Calculated properties

InGaZnO4 (amorphous), O atom (bonded to 2 In and 1 Ga; 2.26 Å from the defect) at interstitial H (charge +1; as a hydroxyl; nearest metals Ga at 2.5 Å, In at 2.7 Å, In at 2.8 Å, Ga at 3.1 Å and In at 3.1 Å) | LAK on r2SCAN geometries (remark: such values missed their lab check; a learned potential made the glass) | quadrupole coupling C_Q of ¹⁷O 4.31 MHz